Computed values

Ba1 Sn1 in Cmcm, orthorhombic
functional: r2SCAN meta-GGA
remark: metallic, and in good metals electrons carry most of the heat
κ_e (Wiedemann–Franz, 300 K): 11 W m-1 K-1
bulk modulus divided by modulus of rigidity: 1.70
compressional wave velocity: 3.20 km/s
sound velocity v_T (shear mode): 1.84 km/s
average sound speed v_avg: 2.04 km/s
Debye temperature: 178 K
κ_ph,min: 0.33 W m-1 K-1

C₁₈H₁₆N₂O₂S₂ in P1̄, triclinic
functional: r2SCAN+rVV10
m_e* at 6° from [11̄0]: 3.0 m_0
m_e* at 6° from [110]: 9.1 m_0
electron effective mass at 2° from the normal to the ab plane: 42 m_0

B1 Pt4 in P4/nmm, tetragonal
functional: r2SCAN meta-GGA
closest Pt–B contact distance: 2.29 angstrom
Pt–Pt nearest-neighbor distance: 2.65 angstrom

Au1 C1 Rh1 Y2 in P4/mmm, tetragonal
functional: r2SCAN meta-GGA
ħω_p: 3.83 eV
rms electron group velocity at E_F: 6.44 ×10⁵ m/s
λ × ρ_0: 22.2 ×10⁻¹⁶ Ω m²
smallest intraband plasma frequency: 3.60 eV
largest principal value of ω_p: 3.94 eV
electrical resistivity times electron mean free path (ρ·λ) for transport along the best axis: 21.8 ×10⁻¹⁶ Ω m²